DFT results

Q: What does DD-PBE0 on HSE06 geometries give for the boron-carbon pair (B_C–C_i) in 4H-silicon carbide (P63mc) (4H polytype, charge 0, spin 1/2, on the quasi-cubic site of C, about Cs symmetry, nucleus: C with 4 Si at 1.84 to 1.91 Å, 2.62 Å from the atom with the most spin, mean of 2 alike) (remark: this charge is never the stable one)?
A: The A_iso(¹³C) is 19.4 MHz, the ¹³C anisotropic hyperfine parameter b (A∥ = a + 2b) is 2.72 MHz and the atomic spin population (Voronoi partitioning) is 0.027 electrons.